Computed values

DFT-HSE06 gives an In atom (bonded to 6 O at 2.05 to 2.33 Å; 4.0 Å from the defect's centre; 1.7 Å into the amorphous InGaZnO4 from the interface) at N on O's site with added H (charge +5; spin moment 1 μB; 0.9 Å into the amorphous InGaZnO4 from the interface) in a stack of a-SiO2 on a-InGaZnO4 (model 2) (remark: one small model of the interface; includes a wider rearrangement of the stack; an unsure alignment; atoms move off their sites) an IAO atomic charge of indium in the electronic ground state of 1.27 e.